With DFT (r2SCAN), we obtain for D019 WCo₃(0001) surface (P6₃/mmc) (8.2 Å thick) (remark: doubtful: it includes the strain energy of another functional's geometry) a specific surface energy of 2.84 J/m^2.

With DFT-PBEsol, we obtain for MgZnO₂(110) surface (P4/mmm) (4.2 Å thick) a specific surface energy of 0.86 J/m^2.

Calculations on the (010) surface of KScBr4 (Cmmm) (21.2 Å film) with DFT-PBE yield a specific surface energy of 0.03 J/m^2.

Calculations on ScNbSi₂(010) surface (Pmc2₁) (15.6 Å thick) with MACE-MPA-0 (machine-learned potential) yield a specific surface energy of 1.89 J/m^2.